DFT results

We ran DFT (r2SCAN) on chalcopyrite ZnGeSb2 [I-42d] and found that its shear modulus is 32 GPa and its Young's modulus is 80 GPa. When Ga2Ti2O7 [P21/c] is calculated with DFT (r2SCAN), the shear modulus is 30 GPa and the Young's modulus is 80 GPa. When C14 HfAl₂ [#194] is calculated with DFT (r2SCAN), the shear modulus is 101 GPa and the Young's modulus is 240 GPa. When La2Cu2Tl [Cmmm] is calculated with DFT (PBEsol), the shear modulus is 22 GPa and the Young's modulus is 58 GPa. When Ba₄P₂O [#14] is calculated with DFT (r2SCAN), the shear modulus is 20 GPa and the Young's modulus is 52 GPa. We ran DFT (r2SCAN) on Na3LiTeO5 [P-1] and found that its shear modulus is 43 GPa and its Young's modulus is 106 GPa. When Y2Rh3In [R-3m] is calculated with DFT (r2SCAN), the shear modulus is 47 GPa and the Young's modulus is 126 GPa. We ran DFT (r2SCAN) on AlTa₂O₆ [#65] and found that its shear modulus is 128 GPa and its Young's modulus is 328 GPa. We ran DFT (r2SCAN) on Fe₂Ni₉Sb [#123] and found that its shear modulus is 95 GPa and its Young's modulus is 246 GPa. We ran r2SCAN+rVV10 on Sr₄Se₃ [#166] and found that its shear modulus is 19 GPa and its Young's modulus is 49 GPa. We ran DFT (r2SCAN) on Fe₅Pt [#65] and found that its shear modulus is 83 GPa and its Young's modulus is 219 GPa. We ran DFT (r2SCAN) on La₂PtGe [#38] and found that its shear modulus is 27 GPa and its Young's modulus is 72 GPa.